scalar-relativistic CCSD(T) run on isolated neutral Cr–Pb atom pair, lowest-lying state found, central collision (b = 0), energy in the centre-of-mass frame (remark: not checked against measurements; lacks spin-orbit coupling, which matters here) finished: minimum interatomic separation R_min in a collision at 1 eV = 2.090 Å, minimum interatomic separation R_min in a collision at 3 eV = 1.940 Å, minimum interatomic separation R_min in a collision at 10 eV = 1.707 Å, minimum interatomic separation R_min in a collision at 30 eV = 1.458 Å, minimum interatomic separation R_min in a collision at 100 eV = 1.163 Å
scalar-relativistic CCSD(T) run on isolated neutral Co–Sr atom pair, lowest-lying state found, central collision (b = 0), energy in the centre-of-mass frame (remark: not checked against measurements; less sure, as one determinant describes the pair poorly) finished: minimum interatomic separation R_min in a collision at 1 eV = 2.088 Å, minimum interatomic separation R_min in a collision at 3 eV = 1.741 Å
scalar-relativistic MP2 run on isolated neutral Cu–Ga atom pair, lowest-lying state found, central collision (b = 0), energy in the centre-of-mass frame (remark: not checked against measurements) finished: minimum interatomic separation R_min in a collision at 1 eV = 1.711 Å, minimum interatomic separation R_min in a collision at 3 eV = 1.619 Å, minimum interatomic separation R_min in a collision at 10 eV = 1.444 Å, minimum interatomic separation R_min in a collision at 30 eV = 1.233 Å
scalar-relativistic ωB97M-V run on isolated neutral Se–Re atom pair, lowest-lying state found, central collision (b = 0), energy in the centre-of-mass frame (remark: not checked against measurements; lacks spin-orbit coupling, which matters here) finished: minimum interatomic separation R_min in a collision at 1 eV = 1.817 Å, minimum interatomic separation R_min in a collision at 3 eV = 1.745 Å, minimum interatomic separation R_min in a collision at 10 eV = 1.601 Å, minimum interatomic separation R_min in a collision at 30 eV = 1.407 Å, minimum interatomic separation R_min in a collision at 100 eV = 1.153 Å, minimum interatomic separation R_min in a collision at 300 eV = 0.913 Å
scalar-relativistic ωB97M-V run on isolated neutral Cu–Nb atom pair, lowest-lying state found, central collision (b = 0), energy in the centre-of-mass frame (remark: not checked against measurements) finished: minimum interatomic separation R_min in a collision at 1 eV = 1.856 Å, minimum interatomic separation R_min in a collision at 3 eV = 1.728 Å, minimum interatomic separation R_min in a collision at 10 eV = 1.511 Å, minimum interatomic separation R_min in a collision at 30 eV = 1.284 Å, minimum interatomic separation R_min in a collision at 100 eV = 1.030 Å, minimum interatomic separation R_min in a collision at 300 eV = 0.809 Å
scalar-relativistic ωB97M-V run on an isolated pair of neutral Ne and Bi atoms, lowest electronic state found, head-on collision, by centre-of-mass energy (remark: not checked against measurements) finished: minimum interatomic separation R_min in a collision at 300 eV = 0.776 Å, minimum interatomic separation R_min in a collision at 1000 eV = 0.543 Å, minimum interatomic separation R_min in a collision at 3000 eV = 0.3709 Å
scalar-relativistic r²SCAN run on isolated neutral Ag–Re atom pair, lowest-lying state found, central collision (b = 0), energy in the centre-of-mass frame (remark: not checked against measurements; lacks spin-orbit coupling, which matters here) finished: minimum interatomic separation R_min in a collision at 1 eV = 2.065 Å, minimum interatomic separation R_min in a collision at 3 eV = 1.941 Å, minimum interatomic separation R_min in a collision at 10 eV = 1.727 Å, minimum interatomic separation R_min in a collision at 30 eV = 1.478 Å, minimum interatomic separation R_min in a collision at 100 eV = 1.202 Å
scalar-relativistic ωB97M-V run on isolated neutral Br–Hg atom pair, lowest-lying state found, central collision (b = 0), energy in the centre-of-mass frame (remark: not checked against measurements) finished: minimum interatomic separation R_min in a collision at 1 eV = 2.049 Å, minimum interatomic separation R_min in a collision at 3 eV = 1.920 Å, minimum interatomic separation R_min in a collision at 10 eV = 1.708 Å, minimum interatomic separation R_min in a collision at 30 eV = 1.470 Å, minimum interatomic separation R_min in a collision at 100 eV = 1.192 Å, minimum interatomic separation R_min in a collision at 300 eV = 0.951 Å
scalar-relativistic LDA run on isolated neutral F–Mg atom pair, lowest-lying state found, central collision (b = 0), energy in the centre-of-mass frame (remark: not checked against measurements) finished: minimum interatomic separation R_min in a collision at 1000 eV = 0.3144 Å, minimum interatomic separation R_min in a collision at 3000 eV = 0.1836 Å
scalar-relativistic PBE0 run on isolated neutral Ba–W atom pair, lowest-lying state found, central collision (b = 0), energy in the centre-of-mass frame (remark: not checked against measurements; lacks spin-orbit coupling, which matters here) finished: minimum interatomic separation R_min in a collision at 1 eV = 2.133 Å, minimum interatomic separation R_min in a collision at 3 eV = 1.982 Å, minimum interatomic separation R_min in a collision at 10 eV = 1.772 Å, minimum interatomic separation R_min in a collision at 30 eV = 1.547 Å, minimum interatomic separation R_min in a collision at 100 eV = 1.268 Å
scalar-relativistic MP2 run on isolated neutral S–Zr atom pair, lowest-lying state found, central collision (b = 0), energy in the centre-of-mass frame (remark: not checked against measurements; less sure, as one determinant describes the pair poorly) finished: minimum interatomic separation R_min in a collision at 100 eV = 1.035 Å
scalar-relativistic r²SCAN run on isolated neutral P–Sb atom pair, lowest-lying state found, central collision (b = 0), energy in the centre-of-mass frame (remark: not checked against measurements) finished: minimum interatomic separation R_min in a collision at 1000 eV = 0.565 Å
scalar-relativistic MP2 run on isolated neutral Li–Ni atom pair, lowest-lying state found, central collision (b = 0), energy in the centre-of-mass frame (remark: not checked against measurements; less sure, as one determinant describes the pair poorly; far from CCSD(T), as second order isn't enough) finished: minimum interatomic separation R_min in a collision at 3 eV = 1.237 Å
scalar-relativistic Hartree-Fock run on an isolated pair of neutral Rb and Re atoms, lowest electronic state found, head-on collision, by centre-of-mass energy (remark: not checked against measurements; lacks spin-orbit coupling, which matters here) finished: minimum interatomic separation R_min in a collision at 1 eV = 2.977 Å, minimum interatomic separation R_min in a collision at 3 eV = 2.443 Å, minimum interatomic separation R_min in a collision at 10 eV = 1.870 Å, minimum interatomic separation R_min in a collision at 30 eV = 1.526 Å, minimum interatomic separation R_min in a collision at 100 eV = 1.203 Å
scalar-relativistic ωB97M-V run on isolated neutral B–O atom pair, lowest-lying state found, central collision (b = 0), energy in the centre-of-mass frame (remark: not checked against measurements) finished: minimum interatomic separation R_min in a collision at 1 eV = 0.883 Å, minimum interatomic separation R_min in a collision at 3 eV = 0.861 Å, minimum interatomic separation R_min in a collision at 10 eV = 0.803 Å, minimum interatomic separation R_min in a collision at 30 eV = 0.702 Å, minimum interatomic separation R_min in a collision at 100 eV = 0.539 Å, minimum interatomic separation R_min in a collision at 300 eV = 0.3495 Å
scalar-relativistic LDA run on isolated neutral C–Al atom pair, lowest-lying state found, central collision (b = 0), energy in the centre-of-mass frame (remark: not checked against measurements) finished: minimum interatomic separation R_min in a collision at 1000 eV = 0.2797 Å, minimum interatomic separation R_min in a collision at 3000 eV = 0.1536 Å